{"formula": "beta-SiC", "case": "interstitial palladium atom (Pd_{i}), at the energy minimum of the migration path", "xc": "DFT-r2SCAN", "remark": "a rival form or path lies close; not checked against measurements", "elastic dipole P at charge 0, with P_ij = P δ_ij (positive for expansion of the host) [eV]": 25.4}
{"formula": "fcc Cu", "case": "substitutional lithium atom (Li_{Cu})", "xc": "DFT-r2SCAN", "remark": "the same calculation in PBEsol missed its lab check", "triply degenerate eigenvalue of the elastic dipole tensor (> 0 for dilatation of the crystal) [eV]": 0.4}